InGaO3 in R32 by r²SCAN → effective mass of electrons 0.21 m₀
InTe in R3m by vdW-DF-cx (remark: doubtful: the gap is so narrow that the bands may be inverted) → effective mass of electrons 0.05 m₀ [measured: InTe (tetragonal, I4/mcm): electron mass 0.09 m_e]
cubic CsPbBr3 by LDA → effective mass of electrons 0.20 m₀
SrCa2F6 in Immm by PBE → effective mass of electrons 0.54 m₀
MgCd2TeS2 in Cc by PBEsol (remark: doubtful: it relaxed to a cell whose proportions differ from the given one's by over 8%) → effective mass of electrons 0.14 m₀
α-cristobalite SiO2 in P41212 by PBEsol → effective mass of electrons 0.54 m₀ [measured: SiO2 (amorphous): electron mass 0.5 m_e (film, tunnelling effective mass, thermally grown thin oxide, Fowler-Nordheim tunnelling)]
Zr2SnPtS8 in C2/m, two-dimensional structure, thickness of 2 layers by PBE+D3(BJ) (remark: doubtful) → effective mass of electrons 0.56 m₀
GeHfN2O in Cm by PBE → effective mass of electrons 0.50 m₀